Compound & Case & Method & Remark & Core-level Hf 4f7/2 binding-energy shift (relative to the substrate's own line) [eV] & Initial-state part of the Hf 4f7/2 shift (relative to the substrate's own line) [eV] & Final-state (screening) part of the Hf 4f7/2 shift (relative to the substrate's own line) [eV] \\
\hline
bare monoclinic HfO2(001) & surface Hf atom (bonded to 5 O, and to 2 O of the adsorbate; 0.8 Å below the adsorbate-free surface's top heavy atom) beside reacted Si(OEt)4 (split into C6H15O3Si (on Hf and O) and C2H5O (on Hf)), coverage 0.95 per nm² & r²SCAN ΔSCF on r²SCAN+rVV10 geometries & its lab check passed, but had no case like this; the surface is metastable, as it has a lower form; other products may be lower; less sure for a transition metal in a compound & 0.20 & 0.10 & 0.10 \\